First-principles data

Compound; Space group; Functional; Remark; Formation energy referenced to the I4/mmm phases of WMoSn and WReSn [meV/atom]
Sn4MoRe3W4; Amm2, no. 38; DFT-HSE06; doubtful: it includes the strain energy of another functional's geometry; -6.024